| compound | symmetry | system | measured | method | remark | theoretical energy band gap [eV] |
|---|---|---|---|---|---|---|
| hexagonal TlCoCl3 (thallium cobalt trichloride) | P63/mmc, no. 194 | up-up-down-down spin configuration | - | DFT (PBEsol) | - | 0.00 |
| ZrSnPt3Se10 | P3m1 | - | - | HSE06 hybrid DFT | - | 0.00 |
| orthorhombic SiSSe | P2221, no. 17 | - | - | HSE06+D3 | - | 2.36 |
| C18H12N2Se2 | C2 | - | - | HSEsol | - | 3.59 |
| ZnHF | Pmn21 | - | - | evGW0@PBEsol | - | 3.92 |
| C7H5NS5 | P-1 | - | - | HSE06+D3(BJ) | - | 1.76 |
| Cu4In3Bi | Pmm2 | - | - | DFT (PBEsol) | - | 0.00 |
| triclinic Au4TeSeS6 | P1, no. 1 | - | - | HSE12 | - | 1.97 |
| MgCd3O4 | Cmmm | P2/m order | - | PBEsol+D3(BJ) | - | 0.00 |
| Ca2Au2AsSb | P3m1 | +3% biaxial strain in the (0001) plane | - | DFT-LDA | - | 0.00 |
| monoclinic PbF4 (lead tetrafluoride) | C2/c, no. 15 | - | - | LC-ωPBE | - | 8.15 |
| trigonal Ge2Sn4Se5Te | P3m1, no. 156 | - | - | GW (G0W0 from HSE06) | - | 0.49 |
| trigonal FrRbNaSb | P-3m1, no. 164 | - | - | HSE06 hybrid DFT | - | 0.70 |
| monoclinic RbSeO2F | P21/m, no. 11 | +1.6% equibiaxial strain in (001), other strain components zero | - | WC | - | 3.68 |
| monoclinic Li4Sr4As3P | Pm, no. 6 | at p = 1 GPa | - | HSE03 | - | 1.55 |
| cubic MoAu3Te4 | P-43m, no. 215 | - | - | HSE06 hybrid DFT | - | 0.00 |
| rhombohedral KPdF6 | R-3m, no. 166 | -2.4% uniaxial strain parallel to [1-100] | - | DFT (PBEsol) | - | 0.00 |
| trigonal Pb3Hg3S2Se4 | P-3m1, no. 164 | keeping the Pb3Sn3S2Se4 lattice | - | HSE06 hybrid DFT | - | 0.00 |
| tetragonal CePdAs2 | P4/nmm, no. 129 | - | - | HSE06 hybrid DFT | - | 0.00 |
| Sr2FeNbO6 | C2/m | +1.2% uniaxial strain along [010] | unstrained Sr2FeNbO6 (cubic double perovskite, Fm-3m): band gap = 2.06 eV | HSE06 hybrid DFT | not the ground state | 2.74 |
| tetragonal Nb4W | I4/m, no. 87 | - | - | GAM | - | 0.00 |
| orthorhombic In3Al2N4As | Imm2, no. 44 | -0.8% isotropic strain within the (001) plane | - | HSE06 hybrid DFT | - | 0.00 |
| NbAl6 | C2/m | +0.8% uniaxial strain along [001] | - | HSE06 hybrid DFT | - | 0.00 |
| trigonal LaInGeN2O2 | P3m1, no. 156 | keeping the LaYGeN2O2 lattice | - | rSCAN | - | 1.08 |
| orthorhombic MoZr2N | Immm, no. 71 | - | - | rMS-RPBEl | - | 0.00 |
| monoclinic C6N4 (TCNE) | P21/c, no. 14 | - | - | HSE06+D3 | - | 3.26 |
| monoclinic Sc2InSe4Cl | C2/m, no. 12 | - | - | r2SCAN0 | - | 1.83 |
| O3-NaScO2 | - | - | - | GW (G0W0 from PBEsol) | - | 6.46 |
| rhombohedral Ta3Al2S6 | R32, no. 155 | - | - | OFR2 | - | 0.00 |
| LuHOSe | P21/m | - | - | DFT (PBEsol) | - | 2.04 |
| monoclinic TiSnPtTe6 | Cm, no. 8 | -3.6% equibiaxial strain in (010), other strain components zero | - | HSE06 hybrid DFT | - | 0.00 |
| trigonal In2ZrCl6 | P-31m, no. 162 | at p = 6 GPa | - | SCAN0 | - | 2.55 |